O6SiSnZn2 (#146); MACE-MPA-0 (machine-learned potential); bulk modulus B 203 GPa
MgO2Pb (#99); PBE0@PBE; calculated lowest direct bandgap 3.830 eV
ordered Ta0.5Nb0.5C (#187); PET-MAD-S 1.6 (machine-learned potential); formation enthalpy -0.33 eV per atom
W4S7Te (Cm); GFN1-xTB (tight binding); calculated lowest direct bandgap 1.878 eV
BaMnPb2 (#139); DFT-PBEsol (remark: not the ground state); magnetization M 0.98 μB per atom
Sc3GaO6 (R3), +1.5% biaxial strain in the (11-20) plane; DFT-PBEsol (remark: doubtful); electron band mass 1.69 m_0
CSi3 (#160), -2% uniaxial deformation along [0001]; DFT-PBEsol (remark: doubtful: the k-mesh, or the interpolation on it, may be too coarse; without LO-TO splitting); highest Γ-point phonon frequency 726 cm⁻¹
AsGa3Sb2 (#119), uniaxial [001] strain of +2.4%, laterally clamped; MACE-MPA-0+D3(BJ) (machine-learned potential); lowest zone-center optical phonon frequency (negative if imaginary) 54.88 cm⁻¹
BaYbMg4Bi4 (C2/m); SevenNet-0 (machine-learned potential); volume per atom 33.0 Å³ per atom
ZrSSe (P3m1); PBE+D3(BJ); bulk modulus B 38 GPa
CsCl-type BrCs (#221), at a pressure of 2 GPa; DFT (LDA); calculated lowest direct bandgap 4.412 eV [experiment: BrCs (Pm-3m) at ambient pressure: band gap = 7.3 eV]
Se6Sn5Zn (#35); rVV10 (remark: doubtful: it includes the strain energy of another functional's geometry); formation enthalpy -0.28 eV per atom